Simulation summary

With r2SCAN+U, we obtain for Cu2HgO4 [I41/a] a bulk modulus of 142 GPa.